| Compound | Space group | Functional | Mean density of states in a window of roughly ±0.2 eV centred on EF [states/eV per atom] |
|---|---|---|---|
| Zr3CuN | Cmcm | vdW-DF-C09 | 0.682 |